Calculated properties

Compound; Symmetry; System; Method; Remark; Highest optical phonon frequency at Γ [cm⁻¹]
tetragonal Ga2AlP2As; I-4m2, tetragonal; at a pressure of 3 GPa; r2SCAN; without LO-TO splitting; 454